{"formula": "CuHgInTe3 (copper mercury indium telluride)", "sg": "C2221", "xc": "r2SCAN+rVV10", "net magnetic moment [μB per atom]": 0.00}
{"formula": "Zr30Nb6C36N", "sg": "Cm", "case": "spin-restricted", "xc": "DFT-r2SCAN", "formation energy [eV per atom]": -0.92}
{"formula": "Ag2BeSiTe4", "sg": "I-4", "xc": "G0W0 with spin-orbit coupling", "calculated band gap [eV]": 1.75}
{"formula": "A15 Nb3Ge", "sg": "Pm-3n", "xc": "DFT-r2SCAN", "bulk modulus [GPa]": 184}